{"formula": "Mn2Fe", "sg": "Cmcm", "xc": "DFT-r2SCAN", "states at the Fermi level [per eV per atom]": 0.65}
{"formula": "Zr3Rh2Sn3", "sg": "P-62m", "xc": "DFT-r2SCAN", "states at the Fermi level [per eV per atom]": 0.58}
{"formula": "Rh2PtGa2", "sg": "P-3m1, no. 164", "xc": "DFT-r2SCAN", "states at the Fermi level [per eV per atom]": 0.42}
{"formula": "ScPt3", "sg": "P6_3/mmc, no. 194", "xc": "DFT-r2SCAN", "states at the Fermi level [per eV per atom]": 0.73}
{"formula": "Tm2Rh3Ge5", "sg": "C2/c, no. 15", "xc": "DFT-r2SCAN", "states at the Fermi level [per eV per atom]": 0.41}
{"formula": "Mg6IrZn12", "sg": "R-3", "xc": "DFT-r2SCAN", "states at the Fermi level [per eV per atom]": 0.29}
{"formula": "Sc4GeTe2Se", "sg": "P2/m", "xc": "DFT-r2SCAN", "states at the Fermi level [per eV per atom]": 0.44}
{"formula": "Y3In4Ge", "sg": "I4/mcm, no. 140", "xc": "DFT-r2SCAN", "states at the Fermi level [per eV per atom]": 0.47}